DFT results

Compound	Case	Functional	Remark	Result
F-substituted a-HfO2 that started with 6.7 OH per nm², with 3.3 F per nm² replacing OH	recoil ejection of HfF2 from the surface, 13.9 eV recoil along the outward surface normal applied to HfF2 as a unit, bridging ligands included, 4 Hf-O and 1 F-Hf surface bonds, Hf 1.91 Å beneath the topmost atom, 1.19 nm² supercell, T = 0 K, single MD trajectory	r²SCAN molecular dynamics	may be off, as the trajectory didn't conserve energy well; a learned potential made the glass	angle of its flight from the normal (as the HfF2(OH)2 comes clear) 32 degrees; kinetic energy of its lateral motion (as the HfF2(OH)2 comes clear) 0.16 eV; kinetic energy of its rotation and vibration (as the HfF2(OH)2 comes clear) 1.61 eV; kinetic energy of the slab (as the HfF2(OH)2 comes clear) 2.45 eV; largest displacement in the slab (as the HfF2(OH)2 comes clear) 0.92 Å
Ir at the coincidence interface of Cu(111) with N-terminated TiN(111)	one solute atom per 0.66 nm², matched at 4:3 surface cells, rotated by 30°, TiN strained by -2.4% and -2.4%	DFT-r2SCAN	this method missed its lab check; an idealized interface, with no sites tried inside the TiN	Rice-Wang change in the work of separation per solute atom (negative if embrittling) (solute on the Cu fracture surface) 0.14 eV; change in the work of separation per area (solute on the Cu fracture surface) 0.03 J/m²
a-InGaZnO (In:Ga:Zn = 2:1:3)	O atom (bonded to 2 In, 1 Ga and 1 Zn; 3.82 Å from the defect) at an O vacancy holding one H (charge -1; as H on metal; the missing O was bonded to 3 In; nearest metals In at 2.1 Å, In at 2.6 Å, In at 2.6 Å, Ga at 2.6 Å and Ga at 3.1 Å)	DFT-r2SCAN	not checked against measurements; a learned potential made the glass; the structure isn't a minimum in HSE06; it may ionize in a larger cell; metals trap two of the electrons, and in HSE06 such forms are almost never as stable as charge +1; without the cell's charged background, about 0.2 eV higher per unit of positive charge; with the core hole its sign may differ	initial-state O 1s binding-energy shift (relative to its element's mean in the defect-free film) 0.02 eV; initial-state O 1s binding-energy shift (relative to the same atom without the defect) 0.05 eV
amorphous InZnO_x (In/Zn = 1/1)	In atom (bonded to 6 O; 3.71 Å from the defect) at interstitial H (charge -1; as H on metal; nearest metals Zn at 1.7 Å, In at 1.9 Å, Zn at 2.9 Å, Zn at 3.3 Å and Zn at 3.4 Å)	DFT-r2SCAN	such values missed their lab check, which had only other elements; a learned potential made the glass; usually not the lowest form at this charge; includes a lasting rearrangement of the glass	quadrupole coupling C_Q of ¹¹⁵In 72 MHz; field-gradient asymmetry η 0.65